DFT results

| Formula | Symmetry | System | Theory | Result |
|---|---|---|---|---|
| WNiCu2 | P4mm | - | HSE06 hybrid DFT | lowest ω_opt(Γ) (< 0 if imaginary) 114.2 1/cm |
| BaCuAs | P-6m2, #187 | cell parameters taken from BaCuP | AM05 | lowest ω_opt(Γ) (< 0 if imaginary) 114.3 1/cm |
| In₅GaAs₃PSb₂ | P1, #1 | (010)-plane biaxial strain: -1.2% | r2SCAN meta-GGA | lowest ω_opt(Γ) (< 0 if imaginary) 42.47 1/cm |
| Rh₄Ni | I4/m, #87 | under 2.5 GPa pressure | r2SCAN meta-GGA | lowest ω_opt(Γ) (< 0 if imaginary) 158.9 1/cm |
| Sr₂H₃Br | P-3m1, #164 | cell parameters taken from Ba₂H₃Br | SOGGA | lowest ω_opt(Γ) (< 0 if imaginary) 54.11 1/cm; one-third of the trace of the high-frequency dielectric tensor 4.270; directionally averaged long-wavelength refractive index 2.066; extraordinary minus ordinary refractive index -0.117 |
| Sc₂ZnTiO₆ | R-3, #148 | - | SevenNet-0 (machine-learned potential) | lowest ω_opt(Γ) (< 0 if imaginary) 115.5 1/cm |
| Ga₃Al₂BAs₆ | P3m1, #156 | - | PET-OMAD-S (machine-learned potential) | lowest ω_opt(Γ) (< 0 if imaginary) 38.44 1/cm |
| NiCrF₆ | R-3, #148 | - | r2SCAN meta-GGA | lowest ω_opt(Γ) (< 0 if imaginary) 145.3 1/cm |
| Sc₂AsTe | P6₃/mmc, #194 | (0001)-plane biaxial strain: -3% | optB88-vdW | lowest ω_opt(Γ) (< 0 if imaginary) 83.17 1/cm |
| rock-salt TiC | Fm-3m | +1% uniaxial strain along [111] | HISS | lowest ω_opt(Γ) (< 0 if imaginary) 517.1 1/cm |
| In4TeSe2S | Cm | - | HSE06+D3(BJ) | lowest ω_opt(Γ) (< 0 if imaginary) 41.31 1/cm |
| Ge₄SeTe₃ | Cmmm, #65 | - | r2SCAN meta-GGA | lowest ω_opt(Γ) (< 0 if imaginary) -119.7 1/cm |
| Ti₃Ru | Immm, #71 | - | PET-MAD-S 1.6 (machine-learned potential) | lowest ω_opt(Γ) (< 0 if imaginary) 172.4 1/cm |
| RhAl₃S₆ | R-3, #148 | - | GGA-PBEsol | lowest ω_opt(Γ) (< 0 if imaginary) 143.1 1/cm |
| quaternary Heusler MnCoNiSn | - | - | PET-OMat-S (machine-learned potential) | lowest ω_opt(Γ) (< 0 if imaginary) 166.5 1/cm |
| TiTa₃Si₂ | Fmm2, #42 | (001)-plane biaxial strain: +1.5% | r2SCAN meta-GGA | lowest ω_opt(Γ) (< 0 if imaginary) 109.5 1/cm |